First-principles data

| crystal | symmetry | system | method | remark | result |
|---|---|---|---|---|---|
| Ga7AlAs2Sb6 | Pm | point defect V_{Ga}⁰ (site 7 of 7), 32-atom host supercell, chemical potentials taken from the elemental phases | PBEsol | - | formation energy 2.06 eV |
| ordered Ta0.8Nb0.2(001) surface | I4/m | d_slab = 9.8 Å | r2SCAN | - | work function 3.68 eV |
| intermetallic InSnBi | I4mm | - | HSE06 | - | density of states within about 0.2 eV of the Fermi level 0.460 states/eV per atom; mean Fermi velocity 11.68 10⁵ m/s |
| VW2B2 (vanadium tungsten boride) | P4/mbm | point defect Ga_{B}, substituted fraction x = 1/12 | r2SCAN+SOC | - | substitution energy 3.02 eV |
| Cd4Zn4S5Te3 | P3m1 | point defect Cl_{S} (site 5 of 5), substituted fraction x = 1/15 | HSE06 | - | substitution energy 0.76 eV |
| SnGe4SSe4(11-20) surface | R3m | d_slab = 5.9 Å | HSE06 | - | computed smallest direct gap 1.393 eV |
| CaF2 | P-62m | neutral Ca vacancy (site 1 of 2), 27-atom cell, F-rich | SOGGA | - | formation energy 2.08 eV |
| intermetallic VAu(100) surface | P21/m | d_slab = 5.5 Å | r2SCAN | - | density of states within about 0.2 eV of the Fermi level 0.864 states/eV per atom |
| double perovskite Ba2MoNiO6 | Fm-3m | point defect Mo_{Ni}⁰, 40-atom host supercell, chemical potentials taken from the elemental phases | HSE06 | not the ground state; doubtful: it includes the strain energy of another functional's geometry | formation energy 0.07 eV |
| Si2S3O | C2 | - | PBEsol | - | bulk modulus 29 GPa |
| Pt6PdSn | P4/mmm | neutral Pt vacancy (next to 4 Pd and 8 Pt), 32-atom cell, from the pure elements | rev-vdW-DF2 | doubtful: it includes the strain energy of another functional's geometry | formation energy 1.53 eV |
| Cd3AlGa2As3Se3 | Cm | - | PBEsol | - | computed band gap 0.47 eV |